Computed values

Sc4PdZnAl2 (R-3m), neutral scandium on the zinc site, 32 atoms/cell | r²SCAN | density of states within about 0.4 eV of the Fermi energy: 0.746 states/eV per atom
BaCu4As2 (R-3m), tin replacing arsenic, 1 out of 8 | BEEF-vdW | density of states within about 0.4 eV of the Fermi energy: 0.293 states/eV per atom
Y8IrZn2 (P-1), neutral iridium self-interstitial, 33 atoms/cell | r²SCAN | density of states within about 0.4 eV of the Fermi energy: 0.792 states/eV per atom
BaAu4Bi (F-43m) | HSE06 | density of states within about 0.4 eV of the Fermi energy: 0.255 states/eV per atom | G_VRH: 23.10 GPa | aggregate Young's modulus Y (VRH): 63.36 GPa | elastic modulus C11: 108.5 GPa | elastic modulus C12: 69.00 GPa | elastic modulus C44: 25.66 GPa
InGa3N2Sb2 (R3m), neutral Ga vacancy (next to 4 Sb), 32-atom cell | HSE06 | density of states within about 0.4 eV of the Fermi energy: 0.146 states/eV per atom
gamma-TiCu (P4/nmm), Li substituting for Cu, 5% Li | r²SCAN | density of states within about 0.4 eV of the Fermi energy: 0.569 states/eV per atom
MgSc2Br6 (C2/m) | r²SCAN-L | density of states within about 0.4 eV of the Fermi energy: 0.513 states/eV per atom
Mo3ReS4Se4 (P3m1), iodine replacing selenium (site 3 of 4), 1 out of 12 | HSE06+D3(BJ) | density of states within about 0.4 eV of the Fermi energy: 0.286 states/eV per atom